Computed values

- Pd3PtGe2Ga2 in Pm: DFT (PBEsol) average Ga-site bond length (8 nearest neighbors) 2.641 Å